DFT results

With HSE12s, we obtain for the (101) surface of La2Sc4Ge3O2 (space group I4/mmm) (12.6 Å film) a workfunction of 2.7 eV.
Calculations on the (101) Ti₃Ru₂Cu surface (space group P4/mmm) (slab thickness = 8.7 Å) with r2SCAN+SOC yield a workfunction of 3.6 eV.
Calculations on the (11-20) surface of InNiO3 (space group R3c) (10.4 Å film) with r²SCAN yield a workfunction of 6.2 eV.
With BLYP, we obtain for the (112̄0) PdNiAuIn₂ surface (space group P3m1) (slab thickness = 8.7 Å) a workfunction of 4.1 eV.